Computed values

Ge on Si's site near the interface of nitrided SiO2 on the polar faces of 4H-SiC, 3.2 Å into the 4H-SiC from interface 1, the Si face, (0001), of 4H-SiC against nitrided SiO2 / HSE06 (remark: one site in one model; shallow levels aren't counted) / stable charge across the gap of 4H-SiC: 0.00 e